DFT results

Fe3Ni4Hg (space group Pmmm, no. 47), biaxial ε∥ = +1.6%, (001) plane | PET-OMat-S (machine-learned potential) | energy difference ΔE with respect to the unstrained lattice 3.138 meV atom⁻¹ | mean in-plane stress σ∥ (positive = tensile) 2.457 GPa